Simulation summary

SnGeSi₄ [I4̄m2], +1.2% shear strain between [110] and [001] | DFT-r2SCAN (remark: without LO-TO splitting) | highest optical phonon frequency at Γ: 467 cm⁻¹